Cu(hfac)(vtms) adsorbed on Al-terminated θ-CuAl2(001), hfac: hexafluoroacetylacetonate, vtms: vinyltrimethylsilane, SiC5H12 | rev-vdW-DF2 | intra-adsorbate Cu–O bond length 2.06 Å | length of the longest O-C bond within the adsorbed species 1.44 Å | length of the longest C-F bond within the adsorbed species 1.37 Å